Simulation summary

Within DFT-HSE06, the Au(i) defect in 4H-silicon carbide (4H polytype, charge +2, spin 1/2, about Cs symmetry, nucleus: Si with 4 C at 1.84 to 1.90 Å, 1 Au at 2.31 Å and 5 Si at 2.40 to 2.49 Å, part of the defect, 3.72 Å from the atom with the most spin) (remark: the isotropic part lacks core polarization) is found to have an A_iso(²⁹Si) of -14.2 MHz and an anisotropic HF interaction constant b for ²⁹Si (defined by A∥ = a + 2b) of -1.57 MHz.